With optB88-vdW, we obtain for Sc2Ag2Ti2Se5S3 (space group Cm) (remark: doubtful: it includes the strain energy of another functional's geometry) a mixing energy relative to ScAgTiS4 and ScAgTiSe4 in the Imma structure of 6.118 meV atom⁻¹. Calculations on ScAgTiSeS3 (space group C2/m) with optB88-vdW (remark: doubtful: it includes the strain energy of another functional's geometry) yield a mixing energy relative to ScAgTiS4 and ScAgTiSe4 in the Imma structure of 5.540 meV atom⁻¹.